DFT results

Cd3HgS4 [Cm] / Stillinger-Weber (force field) / volume 24.9 Å^3/atom
alpha-hafnium metal, under +6.75% shear between [1-100] and [11-20] / GGA-PBEsol / lowest optical phonon frequency at Γ (imaginary shown as negative) 74.74 cm-1 / λe-ph 0.813 / mean free path le of conduction electrons at room temperature 3.440 nm; vs experimental value: unstrained Hf (P63/mmc): electron–phonon coupling constant 0.34 (by McMillan's formula, from Tc and Debye temperature, mu* = 0.13)
tetragonal B2NAs [P-4m2, No. 115] / GFN1-xTB (tight binding) / volume 9.6 Å^3/atom
rhombohedral ZnCuSTe [R3m, No. 160] / r²SCAN (remark: doubtful) / lattice constant c 20.40 angstrom
rorisite (CaFCl) [P4/nmm, No. 129] / PET-OMAD-S+D3(BJ) (machine-learned potential) / mean κ_lat (T = 300 K) 4.347 W/m·K / κL perpendicular to c at room temperature 5.119 W/m·K / c-axis κ_lat at room temperature 2.804 W/m·K / lattice thermal conductivity (κxx + κyy + κzz)/3 at room temperature with one isotope per element 4.415 W/m·K
KF [Fm-3m], +1.5% biaxial strain in the (001) plane / PET-OMat-S (machine-learned potential) / strain energy 1.781 meV per atom / avg. in-plane stress (+ = tension) 0.913 GPa
trigonal Ti-Ru-Nb compound TiRu3Nb2 [P-3m1, No. 164] / GGA-PBEsol / enthalpy of formation -0.35 eV per atom
alpha-quartz silicon(IV) oxide [P3121, No. 152], +2.4% (0001) biaxial strain, out-of-plane dimension fixed / PET-OMAD-S (machine-learned potential) / strain energy 3.797 meV per atom / avg. in-plane stress (+ = tension) 1.841 GPa
tetragonal zirconium oxide [P42/nmc, No. 137], pressure: 5 GPa / SCAN / theoretical VBM–CBM gap 4.60 eV; vs experimental value: ZrO2 (tetragonal, P42/nmc) at ambient pressure: band gap 5.8 eV
trigonal VTa2CN2 [P3m1, No. 156] / GGA-PBEsol / bulk elastic modulus 332 GPa
half-Heusler PtHfGe / r²SCAN / volume 19.2 Å^3/atom
cubic scandium(III) nitride, pressure: 3 GPa / GGA-PBE / DOS within ~0.2 eV of EF 0.024 states/eV per atom
hexagonal vanadium(II) selenide [P63/mmc, No. 194] / HSE03 (remark: not the ground state) / theoretical VBM–CBM gap 0.00 eV
tetragonal yttrium gallium nitride YGaN2 [P-4m2, No. 115] / GGA-PBE / Debye temperature from elastic wave velocities 355.8 K
Hf3TiH8 [I4/mmm] / GGA-PBEsol / DOS within ~0.4 eV of EF 0.257 states/eV per atom / maximum phonon frequency at Γ (simulation cell) 1389 cm-1 / energy relative to the composition-weighted average of TiH2 and HfH2 in their I4/mmm forms 4.355 meV per atom
orthorhombic Ta-Co-Ni compound Ta2CoNi [Pmmm, No. 47] / GGA-PBEsol / volume 13.7 Å^3/atom